Calculated properties

As1 Ca1 Mg1 Sb1 Sr1 in Cmc21, (110)-oriented surface, 8.7 Å film by revTPSS -> electron affinity (EA) 2.12 eV